HSE run on copper zinc silicon selenide (Pmn21) finished: longest Zn–X distance (X = first-shell neighbor) = 2.510 Å
r²SCAN run on Ir2NiOsTa2Zn2 (C222), pressure: 10 GPa finished: longest Zn–X distance (X = first-shell neighbor) = 2.939 Å, dilatation ΔV/V = -3.580 %
r²SCAN run on Cd3Hg2ZnTe6 (Cm), +1.5% biaxial strain in the (001) plane finished: longest Zn–X distance (X = first-shell neighbor) = 2.738 Å, (001) out-of-plane strain = -1.225 %
r²SCAN run on zinc lanthanum gold telluride (Zn2LaAuTe4) (P2/m), pressure: 4 GPa (remark: doubtful: the cells may differ in a second way, such as a distortion that only some of them made, so their differences needn't come from the stated change) finished: longest Zn–X distance (X = first-shell neighbor) = 2.909 Å, dilatation ΔV/V = -6.880 %
r²SCAN run on Hg3ZnS2Se2 (Cmm2) finished: longest Zn–X distance (X = first-shell neighbor) = 2.477 Å
GGA-PBEsol run on La-Zn compound LaZn2 (Imma), +0.75% (010) biaxial strain finished: longest Zn–X distance (X = first-shell neighbor) = 2.753 Å, (010) out-of-plane strain = -0.665 %
r2SCAN+D3(BJ) run on C6H16ClIN2Zn (C2/c), at 3 GPa finished: longest Zn–X distance (X = first-shell neighbor) = 2.195 Å, dilatation ΔV/V = -15.10 %
r²SCAN run on Cu-Zn-Al compound Cu3ZnAl2 (Imma), -3.6% (001) biaxial strain finished: longest Zn–X distance (X = first-shell neighbor) = 2.576 Å, (001) out-of-plane strain = 2.510 %